Calculated properties

With PBEsol on r2SCAN geometries, we obtain for tungsten impurity atoms dissolved in palladium silicide (P-62m) (rich limits from the elemental reference phases or the onset of spontaneous vacancy formation, neglecting secondary compound phases) (remark: the same calculation in r2SCAN missed its lab check) an equilibrium activation energy for diffusion by the Pd vacancy mechanism, relative to its most stable site (Pd-rich limit) of 4.15 eV and an activation energy for Pd-vacancy-mediated diffusion at equilibrium under Si-rich conditions, referenced to the most stable site of 2.06 eV.